First-principles data

PBEsol gives AlCo3 in Pm-3m (-1.5% biaxial strain in the (001) plane) an orbital moment of the most magnetic element of 0.080 μB, an energy relative to the unstrained cell of 1.535 meV/atom and a mean in-plane stress, positive in tension of -1.552 GPa.
LDA predicts that hexagonal PtNi7 in No. 187 has an orbital moment of the most magnetic element of 0.037 μB, a Poisson's ratio (Hill average) of 0.346, a longitudinal speed of sound in a polycrystal of 5.657 km/s, a transverse speed of sound in a polycrystal of 2.748 km/s and an elastic Debye temperature of 416.5 K.
PBEsol predicts that tetragonal MnCoZn2 in No. 123 has an orbital moment of the most magnetic element of 0.015 μB.
optPBE-vdW predicts that FeNiAg2 in P4mm (on the lattice of FeNiCu2) has an orbital moment of the most magnetic element of 0.055 μB.
PBEsol gives cubic MnCoPtAl in No. 216 (biaxially strained by -1% in the (110) plane) an orbital moment of the most magnetic element of 0.028 μB, an energy relative to the unstrained cell of 3.213 meV/atom and a mean in-plane stress, positive in tension of -3.965 GPa.
PBEsol predicts that VCo in Pm-3m (-1.5% uniaxial strain along [111]) has an orbital moment of the most magnetic element of 0.037 μB, an energy relative to the unstrained cell of 2.378 meV/atom and a uniaxial stress, positive in tension of -4.157 GPa.
LDA gives tetragonal FeCo2Ni in No. 119 an orbital moment of the most magnetic element of 0.054 μB.
r2SCAN predicts that Mn6CN2 in P-31m (at 10 GPa) (remark: doubtful) has an orbital moment of the most magnetic element of 0.016 μB.